Computed values

* Ag14Fe2O9 (space group P-3, No. 147): PBE+U computed band gap on the k-point mesh, which may exceed the true gap (0 if below 0.1 eV) 0.11 eV
* GaAl2AsSb2 (space group Imm2, No. 44), under an applied pressure of 1.5 GPa: r²SCAN lowest ω_opt(Γ) (< 0 if imaginary) 67.56 cm^-1
* TaRu3 (space group Pm-3m, No. 221): r²SCAN second-order elastic constant C44 183.2 GPa, polycrystalline Poisson's ratio ν (Hill average) 0.303, speed of sound (longitudinal, polycrystalline) 5.916 km/s, transverse wave speed cT in a polycrystalline solid 3.147 km/s, θD from the mean sound velocity 428.6 K
* BaSrZr2O6 (space group Amm2): AM05 computed bandgap 3.1 eV